Simulation summary

CoIn2, (101) film, around 8 angstroms thick, outermost cobalt swapped out for nickel | PBEsol+DMFT | largest lasting moment of a d shell in the paramagnet: 0.319 μB | largest instantaneous moment of a d shell: 1.419 μB | mass enhancement of the quasiparticles: 1.368
IrCo (space group P-3m1), (10-11) surface, 4.4 Å film | PBEsol+DMFT | largest lasting moment of a d shell in the paramagnet: 1.583 μB | largest instantaneous moment of a d shell: 1.867 μB | mass enhancement of the quasiparticles: 3.957
cubic Ba2TiNbO6 (space group Fm-3m), Pt_Ti, 1 in every 4 substituted | PBEsol+DMFT | largest lasting moment of a d shell in the paramagnet: 0.149 μB | largest instantaneous moment of a d shell: 1.414 μB
B2 NiMn (space group Pm-3m) | PBEsol+DMFT | largest lasting moment of a d shell in the paramagnet: 3.638 μB | largest instantaneous moment of a d shell: 3.770 μB
Ti8CO4 (space group P-4m2) | PBEsol+DMFT | largest lasting moment of a d shell in the paramagnet: 0.181 μB | largest instantaneous moment of a d shell: 1.615 μB
tetragonal Ir2NiO6 (space group P42/mnm), (101) facet, 8.0 Å thick film | PBEsol+DMFT | largest lasting moment of a d shell in the paramagnet: 1.553 μB | largest instantaneous moment of a d shell: 1.727 μB
orthorhombic Co3Pt3Ni2 (space group Immm) | PBEsol+DMFT | largest lasting moment of a d shell in the paramagnet: 1.303 μB | largest instantaneous moment of a d shell: 1.794 μB | mass enhancement of the quasiparticles: 2.730
HfSe3 (space group P21/m), Ni substituting for Se (site 1 of 3), 1 in 24 | PBEsol+DMFT | largest lasting moment of a d shell in the paramagnet: 0.000 μB | largest instantaneous moment of a d shell: 0.635 μB